DFT results

| compound | case | theory | remark | maximum depth reached by the incident Xe (zero at the highest slab atom, positive into the slab) [angstrom] | smallest projectile–Pt internuclear distance during the collision [angstrom] | largest kinetic energy acquired by a recoiling Pt atom of the target [eV] |
|---|---|---|---|---|---|---|
| pristine platinum (111) surface | one impact of a neutral 6.8 eV Xe atom, θi = 30° from the normal, impact parameters b1 = 1.34 Å and b2 = 1.09 Å (both top-layer Pt), Ts = 0 K | r2SCAN molecular dynamics | one trajectory, not a mean | -1.90 | 2.13 | 1.94 |